DFT results

With isotropic Eliashberg theory in r2SCAN, we obtain for cubic AlNb12Ge2Sb (Fm-3, no. 202) an isotropic Eliashberg Tc (r2SCAN) of 24.3 K. With isotropic Eliashberg theory in r2SCAN, we obtain for hexagonal MoH (P63/mmc, no. 194) an isotropic Eliashberg Tc (r2SCAN) of 3.1 K. With isotropic Eliashberg theory in r2SCAN, we obtain for tetragonal Rh2YLu (P4/mmm, no. 123) an isotropic Eliashberg Tc (r2SCAN) of 0.0 K. Calculations on D023 TiAl3 (I4/mmm) with isotropic Eliashberg theory in r2SCAN yield an isotropic Eliashberg Tc (r2SCAN) of 0.0 K. With isotropic Eliashberg theory in r2SCAN, we obtain for tetragonal CuLi2Si2 (I41/amd, no. 141) an isotropic Eliashberg Tc (r2SCAN) of 0.0 K. With isotropic Eliashberg theory in r2SCAN, we obtain for tetragonal PdCaH (P4/mmm, no. 123) an isotropic Eliashberg Tc (r2SCAN) of 0.2 K. Calculations on 312 MAX phase Ti3GeC2 with isotropic Eliashberg theory in r2SCAN yield an isotropic Eliashberg Tc (r2SCAN) of 0.0 K. With isotropic Eliashberg theory in r2SCAN, we obtain for rhombohedral ZnPtGe (R-3m, no. 166) an isotropic Eliashberg Tc (r2SCAN) of 0.6 K. With isotropic Eliashberg theory in r2SCAN, we obtain for ZrSiS (P4/nmm) an isotropic Eliashberg Tc (r2SCAN) of 0.0 K. With isotropic Eliashberg theory in r2SCAN, we obtain for tetragonal NiSrN (P42/mmc, no. 131) an isotropic Eliashberg Tc (r2SCAN) of 0.0 K. With isotropic Eliashberg theory in r2SCAN, we obtain for hexagonal GaTa3B4 (P-6m2, no. 187) an isotropic Eliashberg Tc (r2SCAN) of 0.8 K. With isotropic Eliashberg theory in r2SCAN, we obtain for tetragonal Au2Y (I4/mmm, no. 139) an isotropic Eliashberg Tc (r2SCAN) of 0.0 K. With isotropic Eliashberg theory in r2SCAN, we obtain for cubic PtGe2 (platinum digermanide) (Fm-3m, no. 225) an isotropic Eliashberg Tc (r2SCAN) of 2.3 K. Calculations on Ti4GaAlN2 (P-6m2) with isotropic Eliashberg theory in r2SCAN yield an isotropic Eliashberg Tc (r2SCAN) of 0.0 K. Calculations on orthorhombic IrRuB4 (Pmm2, no. 25) with isotropic Eliashberg theory in r2SCAN yield an isotropic Eliashberg Tc (r2SCAN) of 23.2 K.